compound	case	method	remark	segregation energy from the same sort of site in bulk TiSi2 (negative if bound) (most stable site) [eV]
C54 TiSi2 (011) twin boundary with Co substituting for Si	0.88 solutes/nm², a < b < c setting	r2SCAN	not checked against measurements	-0.53